Calculated properties

| Compound | Symmetry | Theory | Density of states within about 0.2 eV of the Fermi level [states/eV per atom] | Shear modulus (Hill average) [GPa] | Young's modulus (Hill average) [GPa] | Elastic constant C11 [GPa] | Elastic constant C12 [GPa] | Elastic constant C13 [GPa] |
|---|---|---|---|---|---|---|---|---|
| IrSi2 | I4/mcm, no. 140 | HSE06 hybrid DFT | 0.243 | 94.32 | 248.5 | 417.6 | 142.2 | 114.0 |